We ran r2SCAN on a neutral Al-on-Cu antisite (next to 6 Al, 2 Au and 4 Cu) in AuCu3Al2 in C2/c (48-atom cell, from the pure elements) and found that its formation energy is 0.38 eV.
When the neutral B self-interstitial (B_i) in Ba2Pd6BSb in C2/m (30-atom supercell, elemental reference states) is calculated with PET-OMat-S (machine-learned potential) (remark: doubtful), the formation energy is 0.83 eV.
When a neutral Al vacancy (VAl) (site 1 of 2) in Ga2AlP3 in Pm (24-atom supercell, elemental reference states) is calculated with mBEEF (remark: doubtful: it includes the strain energy of another functional's geometry), the formation energy is 5.39 eV.
We ran HSE06 on a neutral Y vacancy (VY) in Sr2YAgSe4 in P2/m (32-atom supercell, elemental reference states) (remark: doubtful: it includes the strain energy of another functional's geometry) and found that its formation energy is 8.72 eV.
When a neutral Y vacancy (VY) in Mg3Y3PtCuAl in P3 (27-atom supercell, elemental reference states) is calculated with PBEsol, the formation energy is 2.91 eV.
We ran r2SCAN on a neutral Ce vacancy (VCe) (17-fold site) in Ce5Fe2B6 in R-3m (52-atom supercell, elemental reference states) (remark: doubtful: this method may have relaxed the cell to another structure than the given one) and found that its formation energy is 1.64 eV.
We ran optB88-vdW on neutral S on the Se site (SSe) (next to 3 Mo) in NbMo3S4Se4 in P-6m2 (36-atom supercell, elemental reference states) (remark: doubtful: it includes the strain energy of another functional's geometry) and found that its formation energy is -0.77 eV.
When a neutral Au vacancy (VAu) in PtPd9Au2 in P4/mmm (24-atom supercell, elemental reference states) is calculated with PBEsol, the formation energy is 1.78 eV.
When a neutral In vacancy (next to 12 Rh) in Rh7In3 in P-1 (30-atom cell, In-rich) is calculated with PBEsol, the formation energy is 3.50 eV.
We ran r2SCAN on neutral Cu on the Zn site (CuZn) (site 1 of 3) in TaCu4Zn5 in P4/mmm (40-atom supercell, elemental reference states) and found that its formation energy is 0.18 eV.
When the neutral Ba self-interstitial (Ba_i) in BaIrAlO6 in P312 (54-atom supercell, elemental reference states) is calculated with PBEsol (remark: doubtful), the formation energy is -4.00 eV.
When neutral Ni on the Fe site (NiFe) in FeCoNiAl in F-43m (32-atom supercell, elemental reference states) is calculated with PBEsol, the formation energy is -0.14 eV.
When neutral Al on the Ni site (AlNi) (6-fold site) in Ni2CuAl5 in R3m (32-atom supercell, elemental reference states) is calculated with BEEF-vdW (remark: doubtful: it includes the strain energy of another functional's geometry), the formation energy is 1.29 eV.
We ran LDA on neutral Ga on the Y site (GaY) (8-fold site) in Y10Ga3As3 in P-62m (32-atom supercell, elemental reference states) (remark: doubtful: it includes the strain energy of another functional's geometry) and found that its formation energy is 1.04 eV.
When neutral B on the S site (BS) (site 2 of 4) in CaB2S4 in Cc (42-atom supercell, elemental reference states) is calculated with r2SCAN, the formation energy is 3.25 eV.
When the neutral As self-interstitial (As_i) in ordered In0.8Al0.2As0.8Sb0.2 in I-4m2 (30-atom supercell, elemental reference states) is calculated with HSE06 (remark: doubtful: it includes the strain energy of another functional's geometry), the formation energy is 2.63 eV.
When a neutral B interstitial defect (B_i) in Sr3Ta2O7 in I4/mmm (24-atom supercell, elemental reference states) is calculated with r2SCAN, the formation energy is 1.03 eV.
We ran PET-MAD-S 1.6 (machine-learned potential) on neutral Mg on the Y site (MgY) in Mg3Y3Au2Cu in P31m (27-atom supercell, elemental reference states) and found that its formation energy is 0.77 eV.
We ran HSE06 on neutral Au on the Pd site (AuPd) (site 3 of 3) in Pd2Au3Cu in C2/m (36-atom supercell, elemental reference states) (remark: doubtful: it includes the strain energy of another functional's geometry) and found that its formation energy is 0.22 eV.
When a neutral As vacancy (site 1 of 3) in In3Al2As5 in C2/m (30-atom cell, from the pure elements) is calculated with HSE06 (remark: doubtful: it includes the strain energy of another functional's geometry), the formation energy is -0.25 eV.
We ran HSE06 on a neutral P vacancy (VP) in RbNa2Cu3P2 in R-3m (32-atom supercell, elemental reference states) (remark: doubtful: it includes the strain energy of another functional's geometry) and found that its formation energy is 3.35 eV.
We ran PET-OMat-S (machine-learned potential) on a neutral Zn vacancy (VZn) in BaAg10Zn2 in P-1 (26-atom supercell, elemental reference states) and found that its formation energy is 0.95 eV.
We ran HSE06 on a neutral Ni vacancy (VNi) in CoNiW2P4 in P-3m1 (32-atom supercell, elemental reference states) (remark: doubtful: it includes the strain energy of another functional's geometry) and found that its formation energy is 1.39 eV.
When a neutral Zn vacancy (VZn) in YSc2Zn in P4/mmm (32-atom supercell, elemental reference states) is calculated with LDA (remark: doubtful: it includes the strain energy of another functional's geometry), the formation energy is 1.81 eV.
We ran r2SCAN on a neutral In vacancy (VIn) in In2SnTe in I-42d (32-atom supercell, elemental reference states) (remark: doubtful) and found that its formation energy is 1.45 eV.
When a neutral O interstitial defect (O_i) in Ga3PSb2 in R3 (24-atom supercell, elemental reference states) is calculated with LDA (remark: doubtful: it includes the strain energy of another functional's geometry), the formation energy is -2.44 eV.
When neutral S on the Au site (SAu) in AuHS in Aem2 (48-atom supercell, elemental reference states) is calculated with LDA (remark: doubtful: it includes the strain energy of another functional's geometry), the formation energy is 1.11 eV.
We ran r2SCAN on neutral Pt on the Au site (PtAu) in Ca2PtAuN in P4/mmm (30-atom supercell, elemental reference states) and found that its formation energy is -0.03 eV.
We ran MACE-MPA-0 (machine-learned potential) on a neutral As vacancy (VAs) (next to 4 B) in Ga2AlB2As5 in R3m (30-atom supercell, elemental reference states) and found that its formation energy is 2.19 eV.
When a neutral Pt vacancy (VPt) in PtAu3 in C2/m (platinum-rich, 32 atoms/cell) is calculated with r2SCAN, the formation energy is 0.49 eV.
We ran r2SCAN+D4 on a neutral Te vacancy (VTe) (site 2 of 2) in ordered Hg0.5Zn0.5Te in C222 (24-atom supercell, elemental reference states) (remark: doubtful: it includes the strain energy of another functional's geometry) and found that its formation energy is 2.12 eV.
We ran PBEsol on a neutral Ag vacancy (next to 10 Ag and 2 Ga) in Ag8Ga in I4/mmm (27-atom cell, Ga-rich) and found that its formation energy is 0.78 eV.